Calculated properties

Hf3NSc (Cmcm, no. 63) / PBE / calculated VBM–CBM gap: 0.00 eV
chalcopyrite CuInSe2 (I-42d), Sn substituting for In, under +1.5% of biaxial strain in the (001) plane, 25% Sn / PBEsol / calculated occupied-unoccupied gap: 0.000 eV
epsilon-In2S3 / WC (remark: doubtful: the gap is so narrow that the bands may be crossed or inverted) / calculated VBM–CBM gap: 0.11 eV; vs measured: In2S3 (β, I41/amd): band gap = 2.0 eV
ordered In0.375Ga0.625Se, two-dimensional (2D) nanosheet / PBE0@PBE / calculated VBM–CBM gap: 3.31 eV
GaAl2P3 (Imm2) / PET-OMat-S (machine-learned potential) / heat of formation: -0.56 eV per atom
AlAsInP (R3m, no. 160), (11-20) surface, film thickness 8.2 Å / PBE+D3(BJ) / CBM depth below vacuum: 3.95 eV
AlB4Ir4Zn (C2/m, no. 12) / PBEsol / a-axis lattice constant: 12.61 angstrom / b-axis lattice constant: 2.907 angstrom / unit cell dimension c: 6.242 angstrom
BaF4Sn (P4/nmm, no. 129), two-dimensional (2D) nanosheet, 1 ML / PBE+D3 / CBM depth below vacuum: 1.00 eV